formula; symmetry; system; functional; remark; γ_surf [J/m2]; experiment
BaIrNiAs2 (100) surface; I-4m2; 10.0 Å film; r²SCAN+rVV10; -; 0.96; -
Hf2ZrNi (110) surface; P4/mmm; 6.7 Å film; WC; doubtful: it includes the strain energy of another functional's geometry; 2.00; -
PtNiCu6 (010) surface; C2/m; 5.5 Å film; EAM (force field); -; 1.85; -
MgZrRh; Pnma; (001) surface, 8.2 Å film; HSE; doubtful: it includes the strain energy of another functional's geometry; 1.74; -
Mg3Pr; Fm-3m; (110) surface, 5.2 Å film; MACE-MPA-0 (machine-learned potential); -; 0.70; -
Ni6GaAl5; Cmmm; (010) surface, 12.2 Å film; HSE; doubtful: it includes the strain energy of another functional's geometry; 1.75; -
MgRh2Zn3; P21/m; (010) surface, 8.1 Å film; SevenNet-0 (machine-learned potential); -; 1.34; -
SrLa2S2F4 (100) surface; I4/mmm; 6.0 Å film; r²SCAN; -; 0.97; -
Na4GaI5 (100) surface; C2/m; 6.6 Å film; HSE; -; 0.27; -
ordered Cd0.8Zn0.2Te (010) surface; Cm; 9.0 Å film; GGA-PBEsol; -; 0.27; -
RhAuIn4 (101) surface; P4/mmm; 11.1 Å film; HSEsol; doubtful: it includes the strain energy of another functional's geometry; 0.91; -
ordered Hf0.5Ti0.5Ag (110) surface; P4mm; 7.1 Å film; HSE; doubtful: it includes the strain energy of another functional's geometry; 1.77; -
MnCo3 (0001) surface; R-3m; 15.8 Å film; HSE; doubtful: it includes the strain energy of another functional's geometry; 1.71; -
HgInPSe; R3m; (11-20) surface, 6.3 Å film; r²SCAN+SOC; doubtful: it includes the strain energy of another functional's geometry; 0.47; -
Hf2Mo3Si4 (100) surface; P21/c; 12.5 Å film; HISS; doubtful: it includes the strain energy of another functional's geometry; 2.10; -
alpha-Ti; P63/mmc; (10-11) surface, 15.4 Å film; MEAM (force field); -; 2.36; Ti (P63/mmc): mean surface energy = 1.7 J/m²
Li2NbO3; C2/m; (010) surface, 13.2 Å film; r²SCAN+D3(BJ)-ATM; -; 1.98; -
TiAg2Cu3Al4 (010) surface; Cm; 8.3 Å film; GGA-PBEsol; -; 1.24; -
Nb2Co2In; P4/mbm; (101) surface, 7.0 Å film; HISS; doubtful: it includes the strain energy of another functional's geometry; 2.25; -
NaCuC2 (110) surface; P4/mmm; 15.8 Å film; r²SCAN+rVV10; doubtful: it includes the strain energy of another functional's geometry; 0.31; -
V3W3Cr2 (010) surface; Immm; 10.7 Å film; PET-OMat-S (machine-learned potential); -; 2.96; -
BaCu2Al (10-10) surface; R-3m; 3.7 Å film; DFT-LDA; doubtful: it includes the strain energy of another functional's geometry; 1.33; -
CaRhSb2 (100) surface; P4/nmm; 10.8 Å film; HSE12; doubtful: it includes the strain energy of another functional's geometry; 0.72; -
CuZn2P2O8 (001) surface; P-1; 6.1 Å film; SevenNet-0 (machine-learned potential); -; 0.20; -